First-principles data

Calculations on a 2D sheet of HfZrS4 (hafnium zirconium sulfide) (isotropic in-plane strain of +1%) with DFT-PBEsol yield a mean nearest-neighbour distance of 2.543 Å, a geometric thickness (center to center of the outermost atoms) of 2.873 Å, a minimum first-shell coordination distance d_min of S of 2.537 Å and a longest S–neighbour distance in the first coordination sphere of 2.558 Å. With DFT (LDA), we obtain for Ni6MoSi6 (nickel molybdenum silicide) (P6/mmm) ((0001) biaxial strain, ε = -1.2%) (remark: doubtful) a density of electronic states g(E) within roughly 0.4 eV on either side of the Fermi level of 0.429 states/eV per atom. With DFT (LDA), we obtain for Ag2Cu3AuSn2 (Pm) (+1% biaxial strain in the (001) plane, other dimensions held) a theoretical band gap of 0.00 eV. Calculations on theta-Al2O3 ((001) biaxial strain, ε = -1.5%) with DFT-PBEsol yield a longest Al–neighbour distance in the first coordination sphere of 1.975 Å and an εzz (z normal to the (001) plane) of 0.904 %. With PBE+D3(BJ), we obtain for AuBiAsBr (R3m) (+1.6% uniaxial strain along [1-100], other dimensions held) a mean nearest-neighbour distance of 2.824 Å, a minimum first-shell coordination distance d_min of Bi of 2.945 Å and a longest Bi–neighbour distance in the first coordination sphere of 3.311 Å. With DFT-PBEsol, we obtain for HfZr2NbN4 (hafnium zirconium niobium nitride) (Cmmm) ((001) biaxial strain, ε = +1.5%) a longest Nb–neighbour distance in the first coordination sphere of 2.319 Å and an εzz (z normal to the (001) plane) of -1.014 %. With GFN1-xTB (tight binding), we obtain for a 2D sheet of WS2 (tungsten sulfide) (+3.2% in-plane uniaxial strain perpendicular to the shortest lattice vector, other dimensions fixed) (remark: without LO-TO splitting) a top zone-centre optical mode of 440 1/cm. Calculations on Cd2SSe (P4/mmm) with DFT-PBE yield a mean atomic volume of 22.3 Å3/atom. Calculations on Rb3Cl2Br (P-6m2) (-1.2% uniaxial strain along [0001]) with HSE06@PBE yield a theoretical band gap of 5.40 eV. Calculations on the Ru-Co-Al compound RuCoAl2 (P4/mmm) with DFT-PBEsol yield a D_calc of 7.221 g cm⁻³, a mean nearest-neighbour distance of 2.519 Å, a unit-cell edge length a of 4.089 Å, a cell length c of 2.943 Å and an avg. NN distance at the Co site (8 neighbors) of 2.519 Å. In experiments on ZrFe2 (Fd-3m), the saturation moment per atom is 1.07 μB (C15). With DFT-r2SCAN, we obtain for C15 ZrFe2 (Fd-3m) a net magnetization of 1.13 μ_B/atom. Calculations on TaVO4 (Cmmm) (no spin) with DFT-PBE yield a mean atomic volume of 11.1 Å3/atom. As measured, MgTe (zincblende, F-43m) at ambient pressure has a band gap of 3.4 eV (direct, low temperature). Calculations on zincblende MgTe (at a pressure of 3 GPa) with GW (G₀W₀@PBE) yield a theoretical band gap of 3.93 eV. With r2SCAN+D3(BJ), we obtain for Si2O3H2 (R-3) (+2.4% uniaxial strain along [0001]) (remark: doubtful) a directionally averaged hole effective mass (harmonic mean) of 6.307 m_e. With DFT-r2SCAN, we obtain for IrSbFe2O6 (Cmc2_1) a highest spin magnetic moment among all atomic sites of 3.770 Bohr magnetons. With DFT-PBEsol, we obtain for Ge2SSe (R-3m) (at a pressure of 2 GPa) a unit-cell edge length a of 3.821 Å, a cell length c of 18.69 Å, a D_calc of 5.401 g cm⁻³, a mean nearest-neighbour distance of 2.681 Å, a minimum first-shell coordination distance d_min of Se of 2.742 Å and a longest Se–neighbour distance in the first coordination sphere of 2.742 Å. Calculations on TiSiC2 (P3m1) with PET-OMat-S (machine-learned potential) yield a mean atomic volume of 11.9 Å3/atom. With DFT (LDA), we obtain for BaAl2ZrO6 (barium aluminum zirconium oxide) (R32) a ΔEf of -3.29 eV atom⁻¹. With DFT-PBE, we obtain for InGaPSb (P3m1) ((0001) biaxial strain, ε = +2%) a mean atomic volume of 29.2 Å3/atom. With rSCAN, we obtain for the Co-Ti compound CoTi (Pm-3m) (remark: doubtful) a net magnetization of 0.45 μ_B/atom. Measurements on Si3N4 (γ, spinel, Fd-3m) at ambient pressure find a band gap of 5.05 eV. With DFT-r2SCAN, we obtain for γ-Si3N4 (Fd-3m) (at 6 GPa) a theoretical band gap of 4.09 eV. Calculations on Pb4SnSe5 (lead tin selenide) (I4/mmm) ((001) biaxial strain, ε = -1.2%) with DFT-PBE yield a mean atomic volume of 29.3 Å3/atom. With DFT-PBEsol, we obtain for MgZnSeTe (R3m) (remark: without LO-TO splitting) a top zone-centre optical mode of 272 1/cm. With DFT-PBE, we obtain for InBAl2N4 (Pm) a D_calc of 4.601 g cm⁻³, a mean nearest-neighbour distance of 1.773 Å, a unit-cell edge length a of 5.072 Å, a length of lattice vector b of 3.108 Å, a cell length c of 5.394 Å and a ∠(a, c) of the conventional cell of 90.35 deg. With GLLB-SC, we obtain for GeSi2 (Cm) (-2% uniaxial strain along [100]) a theoretical lowest direct band-gap energy E_dir of 0.695 eV. Calculations on PbSrTi2O6 (Fm-3m) with MACE-MPA-0+D3(BJ) (machine-learned potential) yield a mean atomic volume of 12.2 Å3/atom. With optB88-vdW, we obtain for SrPbAsI (R3m) a directionally averaged hole effective mass (harmonic mean) of 0.653 m_e. Calculations on FeAs2O6 (Pmna) with PBE+U yield a unit-cell edge length a of 13.36 Å, a length of lattice vector b of 4.999 Å and a cell length c of 4.749 Å. Calculations on CdIn2GeO6 (P-6m2) (at a pressure of 7.5 GPa) with DFT (LDA) yield a density of electronic states g(E) within roughly 0.2 eV on either side of the Fermi level of 0.088 states/eV per atom. Calculations on the Ru-Co-Ni compound RuCoNi (Cm) with revTPSS yield a density of electronic states g(E) within roughly 0.2 eV on either side of the Fermi level of 1.222 states/eV per atom, a near-EF spin polarization of -14.66 % and a highest spin magnetic moment among all atomic sites of 1.564 Bohr magnetons. Calculations on the Ag-In compound Ag7In3 (P3m1) (under uniaxial strain of +1.6% in the [0001] direction) with DFT-PBE (remark: doubtful: the k-mesh, or the interpolation on it, may be too coarse) yield a mean atomic volume of 20.4 Å3/atom. Calculations on Hg5Se4Te (I-4m2) (-1% uniaxial strain along [001]) with PET-OMat-S (machine-learned potential) yield a mean atomic volume of 32.0 Å3/atom.